Computed values

Within r2SCAN, substitutional O on the C site at the Si core of the basal 90° Shockley partial dislocation in SiC (P6₃mc, No. 186) (4H polytype, Burgers vector 1/3⟨1-100⟩, line along ⟨11-20⟩, glide plane (0001), core structure: glide set, with the double-period reconstruction, one defect per 12.3 Å of line) (remark: not checked against measurements) is found to have a (+2/0) transition level above the bulk valence band maximum for the defect at the dislocation core of 1.17 eV, a charge transition level ε(+2/+1) in the bulk, relative to the VBM of 1.70 eV and a charge transition level ε(+1/0) in the bulk, relative to the VBM of 1.97 eV.

Within HSE06 on r2SCAN geometries, the V_As defect at the 90° Shockley partial with As core in GaAs (F4̄3m, No. 216) (Burgers vector 1/6⟨112⟩, line along ⟨110⟩, glide plane (111), core structure: glide set, with the double-period reconstruction, one defect per 16.0 Å of line) (remark: not checked against measurements; includes the potential of a charged line, which depends on the cell; a neighbour fills the vacancy at the core or in the bulk) is found to have a (-1/-3) transition level above the bulk valence band maximum for the defect at the dislocation core of 0.84 eV.

Lomer edge dislocation with an Cu interstitial in Si (Fd3̄m, No. 227) (Burgers vector 1/2⟨110⟩, line along ⟨110⟩, glide plane (001), core structure: 5/7 ring, one defect per 15.4 Å of line) was studied in r2SCAN (remark: not checked against measurements; the crystal between the cell's cores is strongly sheared), where its (+1/0) transition level above the bulk valence band maximum for the defect at the dislocation core equals 0.40 eV, its (0/-1) transition level above the bulk valence band maximum for the defect at the dislocation core equals 0.49 eV and its charge transition level ε(+1/0) in the bulk, relative to the VBM equals 0.66 eV.

Within HSE06 on r2SCAN geometries, the Ga vacancy at the threading mixed (a+c) dislocation in GaN (P63mc) (Burgers vector 1/3⟨11-23⟩, line along [0001], glide plane (1-100), lowest core structure found, one defect per 10.4 Å of line) (remark: not checked against measurements; a neighbour fills the vacancy at the core or in the bulk) is found to have a charge transition level ε(-2/-3) in the bulk, relative to the VBM of 2.27 eV.